Computed values

1. O-site vacancy in amorphous quaternary In–Ga–Zn–O, In:Ga:Zn = 10:1:1, number of atoms: 177, sample index: 7: r2SCAN meta-GGA (remark: a learned potential made the glass; not checked against measurements; the RPA puts such levels lower in energy) E_CBM − ε(+2/0), each charge state in its own ground-state site -0.69 eV
2. V_O in a-Ga2O3, sample average: HSE06 hybrid DFT (remark: a learned potential made the glass; not checked against measurements; the RPA puts such levels lower in energy) E_CBM − ε(+2/0), each charge state in its own ground-state site 0.32 eV